noncrystalline SiO2 with a surface Si-CH3 concentration of 4.1 per nm², tetrakis(ethylmethylamido)hafnium adsorbed, supercell area of 1.45 nm² by rev-vdW-DF2//r²SCAN+rVV10 (remark: not checked against measurements; one patch of a glass that a learned potential made; the slab may have a lower form) -> non-dissociative adsorption energy (negative if bound) -0.78 eV
W(110), with half a layer of O in threefold hollows (2×1), reaction RuCp2 → C10H9Ru* + H* (by C-H scission, with the H going to the surface's O; RuCp2 = bis(cyclopentadienyl)ruthenium), 1.13 nm² cell by r²SCAN+rVV10 -> dTS(H–O) of the bond formed in the reaction 1.67 Å, dTS(C–H) of the bond cleaved in the reaction 1.64 Å, TS imaginary frequency (lower bound) 439 cm-1
clean ruthenium (0001) surface, reaction C4H7O2* + H2O → nPrCOOH + OH* at a full inhibitor layer of butanoic acid (bound by nPrCOOH → C4H7O2* + ½ H2; 6.3 per nm²), supercell area of 1.57 nm² by RPBE//r²SCAN+rVV10 (remark: r2SCAN+rVV10 missed its lab check on layers' densities and losses; the saddle may be that of another motion) -> apparent activation energy relative to the separated reactants 1.26 eV
a-HfO2 (6.7 OH/nm²), reaction GaCl3 → GaCl2* + Cl* at a full inhibitor layer of aniline (bound by aniline + OH* → C6H6N* + H2O; 4.2 per nm²), less one molecule per cell,, 1.19 nm² surface unit cell, gas-phase pressure of 10 Pa by transition-state theory on rev-vdW-DF2//r²SCAN+rVV10 (remark: not checked against measurements; one patch of a glass that a learned potential made; with estimated vibrations) -> log k (base 10, k in s⁻¹) for the surface reaction from the adsorbed state at 250 °C 6.3